According to r²SCAN+rVV10, one CH4 molecule in GeSe2 in non-crystalline form (most stable site in a single supercell, center 3.43 Å from the nearest unperturbed host atom, shortest guest–host distance d(H–Se) = 2.87 Å) (remark: not checked against measurements; a learned potential made the glass) has an E(host + dissolved gas) − E(host) − E(free gas) of -0.21 eV and a zero-point energy (ZPE) contribution to the energy of solution of 0.04 eV.
According to ωB97M-V//ωB97X-D3(BJ), the reactant complex of the gas-phase protolysis WHCp2I + HI → WCp2I2 + H2 (singlet) (remark: not checked against measurements) has an enthalpy relative to the separated reactants at 298 K of -20.2 kJ/mol.
At the r²SCAN+rVV10//rev-vdW-DF2 level, the reaction SiH3Cl* → SiH2Cl* + H* on Si-terminated PtSi(011) (axes b < a < c) precovered with 3.8 CH2CHCH2 per nm² (lateral cell area: 1.58 nm²) (remark: not checked against measurements) shows a reaction energy relative to isolated adsorbed species, without coadsorbate interactions of -0.56 eV.
At the r²SCAN ΔSCF on r²SCAN+rVV10 geometries level, a C atom (bonded to H, O and 2 C; one of 4 alike) of intact adsorbed Ti(OiPr)4 on Ru(0001) (clean surface) (surface concentration Γ = 0.63 nm⁻²) (remark: not checked against measurements) shows a core-level C 1s binding-energy shift (relative to C bonded to H, O and 2 C in gaseous Ti(OiPr)4, after adding the adsorbate-free surface's work function) of -0.52 eV, an initial-state part of the C 1s shift (relative to C bonded to H, O and 2 C in gaseous Ti(OiPr)4, after adding the adsorbate-free surface's work function) of 1.96 eV and a final-state (screening) part of the C 1s shift (relative to C bonded to H, O and 2 C in gaseous Ti(OiPr)4, after adding the adsorbate-free surface's work function) of -2.48 eV.
According to rev-vdW-DF2 on r²SCAN+rVV10 geometries, the reaction B-O + HCl → B-Cl + H-O of one molecule with one B-O bond in borosilicate glass with four B to 15 Si (modelled as Si30B8O72) (at one 1.36 Å bond picked as typical, with the attacked B bonded to 3 O, and the leaving O to 1 B and 1 Si at an angle of 149° to the bond) (remark: the same calculation in r2SCAN+rVV10 missed its lab check on reaction energies; the glass is a bond-switching model; the attacked bond doesn't fully break) has an E(product) − E(empty glass) − E(free molecule) of 0.53 eV.
At the DFT (r2SCAN) level, an O atom (bonded to 2 In and 1 Ga; 3.00 Å from the defect) at interstitial H (charge -1; as H on metal; nearest metals In at 1.8 Å, In at 2.0 Å, Ga at 2.7 Å, In at 3.5 Å and In at 3.6 Å) in amorphous oxide of In and Ga in the atomic ratio 2:1 (remark: such values missed their lab check; a learned potential made the glass; usually not the lowest form at this charge; includes a lasting rearrangement of the glass) shows a C_Q (e²qQ/h) of ¹⁷O of 4.80 MHz and an EFG tensor asymmetry of 0.17.
At the RPBE on r²SCAN geometries level, Hf diffusion via vacancies in OsAl [Pm-3m, no. 221] (occupying the Al lattice site, associated with a missing Al atom) (remark: not checked against measurements; activation energies built on it missed their lab check) shows a migration energy for three-dimensional diffusion of 3.99 eV and an energy of the highest solute–vacancy exchange transition state above the lowest-energy solute–vacancy pair of 3.99 eV.
According to LC-ωPBE-D3(BJ)/SMD//B3LYP-D4, the oxidation of the Ge–Si bond in GeH3-SiH3 (a cluster model of SiGe) by aqueous H2O2 in the presence of HF (3 extra explicit H2O, preassociated etchant at 1 mol/L, multistep oxidation) (remark: this method missed its lab check; the change with temperature is unreliable; ωB97M-V's barriers for Ge and SiGe are far above those from measured etch rates) has a log₁₀(k_TST/s⁻¹) per bond (80 °C, [preassociated etchant] = 1 M) of -10.0.
According to rev-vdW-DF2 with spin-orbit coupling, HfSSe/HfS2 heterobilayer (top/bottom) in AbC/BaC stacking, upper layer S-Hf-Se bottom to top (atomic planes listed from the bottom, A/B/C for anions, layers strained to share one in-plane unit cell) (remark: not checked against measurements) has a valence band edge E_v at the zone centre relative to the vacuum above the top surface of -5.693 eV, a layer-projected weight of the valence band maximum (VBM) on layer 1 from the bottom of 0.00 %, a layer-projected weight of the valence band maximum (VBM) on layer 2 from the bottom of 100 %, a vacuum-aligned CBM at M (top-side vacuum reference) of -5.339 eV, a CBM weight on layer 1 from the bottom of 97 % and a CBM weight on layer 2 from the bottom of 3 %.
According to rev-vdW-DF2, H transfer to the surface (SiH3CH3* → SiH2CH3* + H*) on the Si-terminated NiSi2(111) slab with a preadsorbed Ni layer of 15.6 atoms nm⁻² (lateral cell area: 1.15 nm²) (remark: not checked against measurements) has a reaction energy relative to isolated adsorbed species, without coadsorbate interactions of -0.09 eV.
According to DFT (r2SCAN), Er replacing Ga (ErGa) in zinc-blende GaSb (charge q = 0, off-site relaxation of Er, quasi-interstitial beside the vacant site) has a distance of the erbium atom from its nominal lattice position of 2.27 Å.
At the r²SCAN+rVV10 level, a C3≡Si• dangling bond near the SiO2/4H-SiC(11-20) interface (0.8 Å into the 4H-SiC from interface 1, total charge 0, reaction: Si-H + H′2 → Si-H′ + HH′) (remark: one path at one site in one model; an end point may not be fully relaxed; the path dips below its end; the products have a lower arrangement; the same calculation in HSE06 missed its lab check) shows a final-state energy minus the summed energies of the separate neutral passivated site and gas-phase H2 molecule of 0.06 eV.
According to DFT (r2SCAN), an O atom (bonded to 2 In and 2 Zn at 1.90 to 2.25 Å) in amorphous oxide of In and Zn in the atomic ratio 2:1 (pristine, quenched model 7) (remark: such values missed their lab check; a learned potential made the glass) has a C_Q (e²qQ/h) of ¹⁷O of 1.75 MHz and an EFG tensor asymmetry of 0.23.
At the r²SCAN+rVV10 level, a surface O atom (bonded to 2 La, and to Ta of the adsorbate; level with the adsorbate-free surface's top heavy atom) beside the adsorbed product of the step O-Ta(NMe2)4* + H2O → O-Ta(NMe2)3(OH)* + HNMe2 (earlier: Ta(NMe2)5 binds at O-H and loses NMe2 as HNMe2) on hydroxylated (0001) surface of hexagonal La2O3 with 10.0 OH groups per nm² (surface concentration Γ = 0.83 nm⁻²) (remark: one of several forms of this termination; the surface is metastable, as it has a lower form; the product may have lower forms) shows a d(O–La) of 2.51 Å and a length of the O-Ta bond to the adsorbed species of 1.90 Å.
According to HISS, Si_3≡Si• plus SH near the Si(001) interface with HfSiO4 (0.6 Å deep in Si, interface 2, bottom Si(001)/HfSiO4 interface) (remark: one site in one model; the site was built around H, so may be tight; a lower structure may be missing; its depth differs with its charge; not checked against measurements) has a passivation reaction energy (negative if exothermic) exchanging atoms with orthorhombic S8 and H2 molecules (Fermi level at mid-gap of Si) of -1.71 eV and a ΔE_rxn for passivation (H2S in, 1/2 H2 out, E_F at Si midgap, neg. = exothermic) of -1.22 eV.
According to ωB97M-V/SMD//B3LYP-D4, the aqueous acid-hydrolysis intermediate for Si-O bond cleavage in the SiO2 cluster model Si(OSiH3)(OH)2-OSiH3 with H3O⁺ (1 further explicit water, etchant at 1 mol/L, associative path; at this point: adduct) has a WBI(Si–O_leaving) of 0.45, an IAO-derived charge of the silicon center of 1.91 e and a leaving O atom charge (IAO) of -0.84 e.
At the DFT (r2SCAN) level, Ti at the Mo Σ3 (111) symmetric tilt GB with [1-10] tilt axis (bcc) (Mo substitutional site, 1.9 Å off the boundary plane, 1 solute/0.69 nm²) (remark: this method missed its lab check) shows a segregation energy relative to a substitutional site in bulk Mo (negative = favorable segregation) of 0.12 eV.
According to LAK on r²SCAN geometries, an In atom (bonded to 6 O; 2.48 Å from the defect) at interstitial H (charge -1; as a hydroxyl; nearest metals In at 2.5 Å, In at 2.6 Å, In at 2.7 Å, In at 2.8 Å and In at 2.9 Å) in am-In2O3 (remark: such values missed their lab check, which had only other elements; a learned potential made the glass; it may ionize in a larger cell; metals trap two of the electrons, and in HSE06 such forms are almost never as stable as charge +1; includes a lasting rearrangement of the glass) has a C_Q(¹¹⁵In) of 129 MHz.
According to HSE06 ΔSCF on r²SCAN geometries, a metal with a share of the trapped electrons at an O vacancy holding one H (charge -1; with two electrons trapped on metals) in amorphous Ga-Zn oxide (Ga:Zn = 1:1) (remark: not checked against measurements; a learned potential made the glass; without the cell's charged background, about 0.2 eV higher per unit of positive charge; some sites include a lasting rearrangement of the glass) has a Ga 2p binding energy minus its mean value in the defect-free film (averaged over 29 Ga sites) of -0.56 eV, a lowest Ga 2p chemical shift from the mean gallium binding energy in the defect-free film (29 sites where the atom is gallium) of -1.20 eV, a Ga 2p chemical shift with respect to the average Ga 2p binding energy in the defect-free film, highest of 29 sites where that atom is gallium of 0.03 eV, a relative Ga 2p binding energy (Ga mean in the defect-free film set to zero), mean across the 6 sites with 2 O + 1 H coordination of -0.36 eV and an average Ga 2p chemical shift for gallium bonded to 3 O (21 sites, relative to the mean gallium binding energy in the defect-free film) of -0.62 eV.
According to hybrid DFT (HSE06), the N-N pair (NO–NO) in cassiterite (SnO2) (charge -1, spin 1/2, about Cs symmetry, nucleus: N with 3 Sn at 2.01 to 2.02 Å, part of the defect, 3.32 Å from the atom with the most spin) has a ¹⁴N Fermi contact hyperfine constant of 3.33 MHz, a dipolar hyperfine coupling T of ¹⁴N (A∥ = A_iso + 2T) of 2.58 MHz, an e²Qq/h (¹⁴N) of -3.37 MHz, an asymmetry parameter of the electric-field-gradient (EFG) tensor of 0.03, an integrated spin magnetization in the atom's Voronoi volume of 0.047 electrons and a s contribution to the site's PAW-sphere spin magnetisation of 0.002 electrons.
At the transition-state theory on HSE06-D3(BJ)//r²SCAN+rVV10 level, the etch step H2O2(g) → H2O (near the surface, with no covalent bond to it) + O (on a further Si and a further Si), with the surface's Si-Si parted (the first reaction of H2O2 near the Si-Ge back bond of (*Ge)2(*GeH)SiH) on dimerized Si0.5Ge0.5(100)-(2×1) with all dimer atoms singly capped by hydrogen (near the site: one Ge that starts bonded to Si at 2.39, Si at 2.40, Si at 2.44 and Ge at 2.45 Å, 1.22 nm² cell) (remark: r2SCAN+rVV10 missed its lab check on barriers; another bond may react more easily; one random arrangement of the alloy) shows a common logarithm of the rate in s⁻¹ per empty site for crossing the barrier from the gas at 1 Torr and 25 °C of -12.6, a common logarithm of the rate in s⁻¹ per empty site for crossing the barrier from the gas at 1 Torr and 250 °C of -6.4, a common logarithm of the rate in s⁻¹ per empty site for crossing the barrier from the gas at 1 Torr and 600 °C of -2.8, a base-10 logarithm of the first-order rate constant in s⁻¹ for reaction of the adsorbed reactant at 25 °C of -6.8, a base-10 logarithm of the first-order rate constant in s⁻¹ for reaction of the adsorbed reactant at 250 °C of 1.0 and a base-10 logarithm of the first-order rate constant in s⁻¹ for reaction of the adsorbed reactant at 600 °C of 5.2.
At the DFT (PBEsol) level, tetragonal HfO2 in P42/nmc with La at 3.12% and Y at 3.12% of the cation sites and O vacancies at 1.56% of the O sites for charge neutrality (fully relaxed, single Hf30LaYO63 SQS) (remark: not checked against measurements; the tetragonal cell is distorted, and is tetragonal only on average) shows an average high-frequency dielectric constant ε_∞ of 5.11.
According to G0W0@ωB97X-D3(BJ)//ωB97X-D3(BJ), gaseous SOF2 (name: thionyl fluoride) (remark: not checked against measurements) has an electron binding energy of occupied level 8, numbered downward from the highest with degenerate levels taken together of 20.2 eV, an electron binding energy of occupied level 9, numbered downward from the highest with degenerate levels taken together of 23.8 eV, an electron binding energy of occupied level 10, numbered downward from the highest with degenerate levels taken together of 34.0 eV, an electron binding energy of occupied level 11, numbered downward from the highest with degenerate levels taken together of 38.6 eV and an electron binding energy of occupied level 12, numbered downward from the highest with degenerate levels taken together of 40.1 eV.
According to B3LYP-D4/C-PCM, Ti–N bond cleavage in Ti(OH)3-NHTi(OH)3 (a cluster model of an oxidized titanium nitride surface) by H3PO4 in aqueous solution (extra explicit waters: 3, etchant: 1 M, path: new group binds to the metal first) (remark: this method missed its lab check; rough, as its top isn't a saddle; the metal has fewer neighbors than in many solids, so may react far more easily than its film; the metal may hold too few waters; ωB97M-V's barriers on metals are below measured ones; forms with a further bridge, which can be much lower, were left out) has a Gibbs free energy rise ΔG (25 °C, between the two barrier-defining points of ωB97M-V) of 35.1 kJ/mol.